First-principles data

HSE06+D3(BJ) run on Al2Ga2Te2SeS, sheet (remark: doubtful) finished: ionization energy = 6.08 eV
WC run on NbCoSn intermetallic (I-4m2), substitutional Ni on the Co site, under -1.5% of biaxial strain in the (001) plane, 1 in 8 (remark: doubtful: it includes the strain energy of another functional's geometry) finished: ΔE_sub = 0.58 eV
LDA run on YTi2Ga4 (I4/mmm), Al substituting for Ga, 1 in 16 finished: ΔE_sub = 0.27 eV
PBE+D3(BJ) run on ScBi2SbTe6 (Cm), neutral Te vacancy (site 2 of 6), 30-atom cell, from the pure elements (remark: doubtful) finished: E_form = 1.85 eV
PBEsol run on ordered Hf0.25Zr0.25Ti0.5O2 (P2), neutral O vacancy (site 1 of 4), 24-atom cell, from the pure elements finished: E_form = 5.97 eV
MACE-MPA-0+D3(BJ) (machine-learned potential) run on Bi3SbSeTe5 (Cm) finished: bulk elastic modulus = 35 GPa
SevenNet-l3i5 (machine-learned potential) run on ordered InP0.5Sb0.5 (R3m) finished: elastic modulus C44 = 17.10 GPa
PBE run on TiHfCN (P4/mmm), neutral C antisite on the N site, under +0.5% of biaxial strain in the (001) plane (on the ordered crystal's own axes), 32-atom cell finished: electronic density of states near the Fermi level (within about 0.4 eV) = 0.264 states/eV per atom